Simulation summary

r2SCAN run on Sr5Ca2 [C2/c], (100) surface, 9.1 Å film finished: work function = 2.51 eV
r2SCAN run on Sc3AuAl2, (110)-cut slab, roughly 10 angstroms thick finished: work function = 3.58 eV
HSE06 run on HfIrSn [F-43m], (110) surface, 6.7 Å film finished: work function = 4.11 eV
HSE06 run on tetragonal Sr4IrAu [P4/mmm], (101) surface, t_film = 12.7 Å finished: work function = 2.60 eV
HISS run on tetragonal Sc2Pd2Ag [P4/mbm], (100) surface, t_film = 3.7 Å finished: work function = 3.85 eV
LDA run on tetragonal Sc5Al3 [I4/mmm], (100) surface, t_film = 6.5 Å finished: work function = 3.46 eV
BLYP run on rhombohedral PdNiF2 [R-3m], (11-20) surface, t_film = 4.3 Å finished: work function = 3.91 eV
r2SCAN run on AuIn8Bi2, (100)-cut slab, approximately 8 Å thick, indexed in the ordered unit cell, with Sn on the outermost In sites finished: work function = 4.26 eV
MS-PBEl run on orthorhombic LaPtAl [Pnma], (001) surface, t_film = 7.8 Å finished: work function = 2.52 eV
r²SCAN+SOC run on hexagonal LaIrGe [P63/mmc], (11-20) surface, t_film = 8.5 Å finished: work function = 3.77 eV
r2SCAN run on tetragonal RhNi2Zn3 [P4/mmm], (101) surface, t_film = 11.0 Å finished: work function = 4.39 eV
r2SCAN run on Au2AgZn [P4/mmm], (110) surface, 6.3 Å film finished: work function = 4.61 eV
HSE06+D3(BJ) run on tetragonal Ca3Cu2O4Br2 [I4/mmm], atomically thin sheet, 2-layer stack finished: work function = 5.82 eV
PBEsol run on triclinic AuGaTe3 [P-1], (110) surface, t_film = 13.3 Å (remark: doubtful) finished: work function = 5.10 eV
r2SCAN run on monoclinic Ag6Al [C2/m], (001) surface, t_film = 18.8 Å finished: work function = 4.02 eV
rev-vdW-DF2 run on hexagonal Au2Sn3 [P63/mmc], (0001) surface, t_film = 13.1 Å finished: work function = 4.27 eV